## a-HfO$_{2}$ (6.7 OH/nm²), reaction [C6H6N]* + HfCp(OMe)3 → OMe* + [C6H6N]Hf(C5H5)(OMe)2 (HfCp(OMe)3 = (cyclopentadienyl)trimethoxohafnium) at a full inhibitor layer of aniline (bound by aniline + OH* → C6H6N* + H2O; 4.2 per nm²), less one molecule per cell,, cell footprint 1.19 nm²
rev-vdW-DF2//r²SCAN+rVV10 results
remark: not checked against measurements; in the adsorbed product the ligand only bridges to the surface; one patch of a glass that a learned potential made
reaction energy before product desorption, relative to the separated reactants: -0.33 eV

## pristine TiN(100), reaction C8H18O3P* + H2 → OctPO3H2 + H* at a full inhibitor layer of octylphosphonic acid (bound by OctPO3H2 → PC8H18O3* + ½ H2; 5.0 per nm²), cell footprint 1.78 nm²
RPBE//r²SCAN+rVV10 results
remark: r2SCAN+rVV10 missed its lab check on layers' densities and losses; the saddle may be that of another motion
ΔE‡ (from the adsorbed state): 1.56 eV
apparent activation energy relative to the separated reactants: 1.99 eV